Simulation summary

At the r2SCAN meta-GGA level, lithium metagermanate (space group Cmc2<sub>1</sub>) (300 K) shows a frequency below which heat is carried (50%) of 74 cm-1 and a frequency below which heat is carried (90%) of 256 cm-1.